First-principles data

formula; system; theory; remark; log10[uptake rate on W(110) / uptake rate on Si₃N₄] at 150 °C; log10[uptake rate on W(110) / uptake rate on Si₃N₄] at 250 °C; log10[uptake rate on W(110) / uptake rate on Si₃N₄] at 350 °C
bare W(110) versus amorphous Si3N4 with 4.3 NH2 and 4.3 NH per nm²; "initial uptake of tetrakis(dimethylamido)molybdenum after the inhibitor aniline (100 Pa; a layer with a one-molecule gap in each cell wherever it stays), precursor at 10 Pa"; transition-state theory on r2SCAN+rVV10 (no better than guessing on published processes); "this method missed its lab check on sticking probabilities; first steps on ideal surfaces, not a film's selectivity; one patch of a glass that a learned potential made; the reference surface relaxed to a lower form; the slab has a lower form; this approach missed its lab check on selectivity; uptake on W(110) may be too high"; 5.5; 5.7; 5.9